First-principles data

transition-state theory on HSE06-D3(BJ)//r2SCAN+rVV10 predicts that the etch step (*Si)SiCl3 + HCl(g) → *SiH + SiCl4(g) (HCl breaking the last Si-Si back bond; once the site has reacted with 2 HCl) on Si$_{0.5}$Ge$_{0.5}$(100)(2×1) with two Cl per dimer (one on each atom) (initial-state bond distances at the Si site: 2.04, 2.04 and 2.04 Å to Cl, 2.38 Å to another Si, with the 2.38 Å bond breaking, surface cell of 1.22 nm²) (remark: r2SCAN+rVV10 missed its lab check on barriers; a higher saddle may lie on the way; a lower path may exist; includes the strain of a crowded layer; one random arrangement of the alloy) has a log10 of the rate of crossing the barrier in s⁻¹ (from the gas at 1 Torr, per free site, 25 °C) of -27.1, a log10 of the rate of crossing the barrier in s⁻¹ (from the gas at 1 Torr, per free site, 250 °C) of -14.2, a log10 of the rate of crossing the barrier in s⁻¹ (from the gas at 1 Torr, per free site, 600 °C) of -7.2, a log10 of the rate constant of crossing the barrier in s⁻¹ (from the adsorbed state, 25 °C) of -20.9 and a log10 of the rate constant of crossing the barrier in s⁻¹ (from the adsorbed state, 250 °C) of -7.0.

binary-encounter-Bethe (BEB) theory on G0W0 levels//ωB97X-D3(BJ) predicts that gaseous Mo(NtBu)2H (name: bis(tert-butylimido)hydridomolybdenum) (remark: not checked against measurements) has a total electron-impact ionization cross section at 50 eV of 32.8 Å², a total electron-impact ionization cross section at 70 eV of 34.5 Å², a total electron-impact ionization cross section at 100 eV of 33.3 Å², a total electron-impact ionization cross section at 200 eV of 26.2 Å², a total electron-impact ionization cross section at 500 eV of 15.3 Å² and a total electron-impact ionization cross section at 1000 eV of 9.25 Å².

transition-state theory on rev-vdW-DF2//r2SCAN+rVV10 gives the etch step (*N)2(*NH)Si(OCH3) + HCl(g) → (*N)2(*NH)SiCl + CH3OH(g) (HCl replacing OCH3) on (0001) face of beta-Si$_3$N$_4$ carrying 6.0 NH$_2$ and 6.0 NH groups per square nanometer (1.50 nm² surface cell) (remark: r2SCAN+rVV10 missed its lab check on barriers; a higher saddle may lie on the way; the saddle may be that of another motion) a log10 of the rate of crossing the barrier in s⁻¹ (from the gas at 1 Torr, per free site, 250 °C) of -8.5 and a log10 of the rate of crossing the barrier in s⁻¹ (from the gas at 1 Torr, per free site, 600 °C) of -3.6.

r²SCAN gives an isolated Mg atom dissolved in a-SiOC (9% C, no H) (q = 0, mean over supercells) (remark: not checked against measurements; the glass is a bond-switching model; a lower path may be missing; charge or spin leaves the guest in some cells) a barrier to migrate 10 Å from its lowest site of 2.96 eV.

r²SCAN gives a regular Si-O bond near the interface of Al$_2$O$_3$ on 4H-SiC(0001) (0.0 Å into the amorphous Al2O3 from interface 1, the Si face, (0001), of 4H-SiC against Al2O3, total charge 0, reaction: Si-O + H2 → Si-H + H-O) (remark: one path at one site in one model; not checked against measurements) a forward barrier of 2.44 eV, a reverse barrier of 1.18 eV and a reaction energy (final less initial state) of 1.26 eV.

harmonic transition-state theory on RPBE//rev-vdW-DF2 gives the reaction CHCHCCHCHCO* → CHCHCCHCH* + CO* on Rh(100) a log10 of the forward rate constant in s⁻¹ (200 °C) of 10.9, a log10 of the forward rate constant in s⁻¹ (300 °C) of 11.4, a log10 of the forward rate constant in s⁻¹ (400 °C) of 11.8 and a log10 of the backward rate constant in s⁻¹ (300 °C, per site at unit coverages) of 2.5.

r2SCAN+rVV10 gives a shorted capacitor of wurtzite Zn0.67Mg0.33O (0001) between Ti(0001) electrodes (8 cation planes thick, ordered alloy with zigzag chains of the rarer cation, hcp Ti strained to fit the film, single domain) (remark: not checked against measurements) a mean out-of-plane polar cation-anion offset in the bulk of 0.61 Å.

r2SCAN+rVV10 predicts that a surface F atom (bonded to Si, and to Ta of the adsorbate; 0.1 Å above the adsorbate-free surface's top heavy atom) beside intact adsorbed TaCl5 on Si(100)-(2×1), with one F on each dimer atom (coverage 0.85 per nm²) has a bond length F-Si of 1.67 Å and a bond length F-Ta (to the adsorbate) of 2.29 Å.